First-principles data

## TaRh2Ir (P4/mmm)
r2SCAN results
computed bandgap energy: 0.00 eV

## rock-salt RbBr (Fm-3m)
HSE06 results
computed bandgap energy: 5.53 eV
measured: band gap 7.7 eV (single crystal)

## Tc4O11F6 (P-1)
HSE06 results
computed bandgap energy: 2.28 eV

## CsLi3Cl4 (I-4m2)
r2SCAN results
computed bandgap energy: 6.20 eV

## zinc-blende lithium fluoride (F-43m)
HSE06 results
computed bandgap energy: 10.17 eV
measured: LiF (NaCl structure, Fm-3m): band gap 13.6 eV

## Ca5As6P2 (C2/m)
HSE06 results
computed bandgap energy: 1.61 eV

## sodium carbodiimide (C2/m)
HSE06 results
computed bandgap energy: 4.66 eV

## Zn2P2Se6 (P-31c)
DD-RSH-CAM with spin-orbit coupling results
computed bandgap energy: 2.55 eV